DFT results

Calculations on TaMo₂ (Fmmm, orthorhombic) with DFT-LDA yield a density of electronic states g(E) within roughly 0.2 eV on either side of the Fermi level of 0.535 states/eV per atom.

With r2SCAN meta-GGA, we obtain for AlB2-type TiB₂ a density of electronic states g(E) within roughly 0.2 eV on either side of the Fermi level of 0.135 states/eV per atom.

With DFT-LDA, we obtain for ordered W₀.₅Mo₀.₅N (Pmm2, orthorhombic) (+1.5% [010] uniaxial strain, lateral dimensions fixed) a density of electronic states g(E) within roughly 0.2 eV on either side of the Fermi level of 0.525 states/eV per atom and a mean Fermi velocity ⟨v_F⟩ of 5.219 10⁵ m/s.

Calculations on MnPdPtNi (Pmmm) (on the lattice of MnCoPtNi) with DFT (PBE) (remark: doubtful) yield a density of electronic states g(E) within roughly 0.2 eV on either side of the Fermi level of 0.904 states/eV per atom and a spin polarisation in the vicinity of the Fermi level of 10.30 %.